Computed values

MgBe$_{5}$S$_{2}$Te$_{4}$ in #156, -3% axial strain in the [0001] direction by hybrid DFT (HSE06) => theoretical energy gap 1.57 eV
BeZn$_{3}$Se$_{2}$STe in #8 by hybrid DFT (HSE06) => theoretical energy gap 2.38 eV